HSE06-D3(BJ)//r2SCAN+rVV10 gives the etch step (*O)3Si(OCH3) + HCl(g) → (*O)2SiCl(OCH3) + *OH (HCl breaking the Si-O back bond) on α-cristobalite SiO₂(101) with 4.9 OCH₃ per nm² (supercell cross-section 1.63 nm²) (remark: not checked against measurements) an adsorption energy ΔE_ads of the unreacted species (more negative = more strongly bound) of -0.38 eV, a relative energy of the product (separated reactants = 0) of 1.12 eV and a reaction energy from separated reactants to product at the most favorable site found of 0.30 eV.

r2SCAN+rVV10 predicts that the etch step (*Si)(*SiH)SiCl2 + HCl(g) → (*Si)SiCl3 + *SiH2 (HCl breaking the Si-Si chain bond; once the site has reacted with 1 HCl) on Si(110) with a single hydrogen atom chemisorbed on each first-layer silicon atom (supercell cross-section 1.25 nm²) (remark: not checked against measurements) has an adsorption energy ΔE_ads of the unreacted species (more negative = more strongly bound) of -0.25 eV.

ωB97M-V//r2SCAN+rVV10 gives the reaction Mg(C5H5)2(g) → MgC5H5* + C5H5* (dissociative adsorption; MgC5H5 goes to the In atom and C5H5 to the P atom) at two top atoms that face each other across a trough (bare In and bare P) on adsorbate-free InP(110) (periodic surface cell, 1.47 nm²) (remark: not checked against measurements) an E_ads of the unreacted molecule (negative = bound) of -1.16 eV and a product energy referenced to the separated reactants of 0.32 eV.

ωB97M-V//r2SCAN+rVV10 predicts that the ligand transfer F* + TiCl4 → Cl* + TiFCl3, which hands Cl to a top Al atom (originally bonded to 3 O and 3 F; already with 2 Cl in place of as many F) on surface-fluorinated α-Al₂O₃(0001), 15.3 F nm⁻² (1.37 nm^2 surface supercell) (remark: not checked against measurements) has an adsorption energy E_ads prior to reaction, with negative values for exothermic adsorption of -0.40 eV.

HSE06-D3(BJ)//r2SCAN+rVV10 with a ωB97M-V cluster correction gives the reaction N-SiH(NH2)2* + NH3 → N-Si(NH2)3* + H2 (co-reactant's ligand exchange; following N-H* + SiH2Cl2 → N-SiH2Cl* + HCl and then N-SiH2Cl* + NH3 → N-SiH2(NH2)* + HCl and then N-SiH2(NH2)* + NH3 → N-SiH(NH2)2* + H2; the grafted Si is bonded to one NH of the surface) on β-Si3N4(0001) with 6.0 NH2 and 6.0 NH per nm² (1.50 nm² cell) (remark: not checked against measurements) a binding energy of the reactant to the surface (negative if bound) of -0.35 eV, an energy of the separated products relative to the separated reactants of -0.48 eV, an energy of the adsorbed products relative to the separated reactants, prior to desorption of -0.56 eV and a volatile by-product desorption energy of 0.08 eV.

r2SCAN+rVV10 gives the reaction N-H* + SiCl4 → N-SiCl3* + HCl (first ligand exchange) on TiN(111) with a full monolayer of NH in the next-layer N positions (periodic surface cell, 0.93 nm²) (remark: not checked against measurements) an E_ads of the unreacted molecule (negative = bound) of -0.40 eV, an overall reaction energy, from separated reactants to separated products of -0.56 eV, a reaction energy from separated reactants to separated products, best site found of -0.65 eV, a ΔE_rxn from the separated reactants to the adsorbed products, prior to desorption of -0.88 eV and an energy of desorption of the gaseous product of 0.31 eV.

HSE06-D3(BJ)//r2SCAN+rVV10 predicts that the etch step (*Ge)SiH2Cl + H(g) → *Ge• + SiH3Cl(g) (H• breaking the last Si-Ge back bond, from the Si side) on Ge(111) terminated with one H per outermost Ge atom (1.25 nm^2 surface supercell) (remark: not checked against measurements) has an adsorption energy E_ads prior to reaction, with negative values for exothermic adsorption of -0.02 eV, a net reaction energy including product desorption, relative to the separated reactants of -0.89 eV, a ΔE_rxn (separated reactants → adsorbed products, before desorption) of -1.28 eV and a ΔE_des of the gaseous product of 0.39 eV.

r2SCAN+rVV10 predicts that the etch step CH3Cl(g) → CH3 (on 1 O) + Cl (on 2 Zr) (CH3Cl breaking its C-Cl bond) on clean m-ZrO₂(001) (1.07 nm^2 surface supercell) (remark: not checked against measurements; the surface is metastable, as it has a lower form) has an adsorption energy E_ads prior to reaction, with negative values for exothermic adsorption of -0.88 eV and an energy of reaction, separated reactants to product of -2.01 eV.

r2SCAN+rVV10 predicts that the ligand transfer F* + In(CH3)3 → CH3* + InF(CH3)2, which hands CH3 to a top Mg atom (originally bonded to 5 F) on MgF2(110) (1.58 nm² cell) (remark: not checked against measurements) has an adsorption energy E_ads prior to reaction, with negative values for exothermic adsorption of -1.28 eV.